Calculations on a short-circuited LaNiO3(001)/Hf0.5Zr0.5O2(001)/LaNiO3(001) capacitor with a polar Pca2_1 film and NiO2-terminated electrodes (8 cation planes thick, ordered alloy, cubic perovskite LaNiO3 strained to fit the film, abrupt single-domain model, polarization counted from cubic fluorite, at the interface that the polarization points toward) with r2SCAN+rVV10 (remark: not checked against measurements; the electrode is strained by up to 6.2%; an electrode reconstructed) yield an areal density of contacts from the film's Zr to the electrode's O of 11.4 per nm², a shortest length of contacts from the film's Zr to the electrode's O of 2.28 Å, a mean length of contacts from the film's Zr to the electrode's O of 2.36 Å, an areal density of contacts from the film's Hf to the electrode's Ni of 11.4 per nm², a shortest length of contacts from the film's Hf to the electrode's Ni of 2.89 Å and a mean length of contacts from the film's Hf to the electrode's Ni of 3.09 Å.
Calculations on a shorted capacitor of polar (Pca21) Hf0.5Zr0.5O2 (001) between VO2-ended SrVO3(001) electrodes (8 cation planes thick, ordered alloy, cubic perovskite SrVO3 strained to fit the film, abrupt single-domain model, polarization counted from cubic fluorite, at the interface that the polarization points away from) with r2SCAN+rVV10 (remark: not checked against measurements; the electrode is strained by up to 6.8%; an electrode reconstructed) yield an areal density of contacts from the film's Zr to the electrode's O of 3.8 per nm², a shortest length of contacts from the film's Zr to the electrode's O of 2.47 Å, a mean length of contacts from the film's Zr to the electrode's O of 2.47 Å, an areal density of contacts from the film's Zr to the electrode's V of 11.4 per nm², a shortest length of contacts from the film's Zr to the electrode's V of 3.26 Å and a mean length of contacts from the film's Zr to the electrode's V of 3.58 Å.